Calculated properties

According to PBEsol ΔSCF on r2SCAN+rVV10 geometries, a surface Hf atom (bonded to 6 O, and to 2 O of the adsorbate; 3.1 Å below the adsorbate-free surface's top heavy atom) beside reacted CF3COOH (split into C2F3O2 (on Hf) and H (on O)) on amorphous HfO2 with 6.7 OH per nm² (coverage 0.84 per nm²) (remark: its lab check passed, but had no case like this; one small patch, and a learned potential made the glass; other products may be lower; less sure for a transition metal in a compound) has an E$_{B}$(Hf 4f7/2) − E$_{B}$(substrate Hf 4f7/2) of 0.44 eV.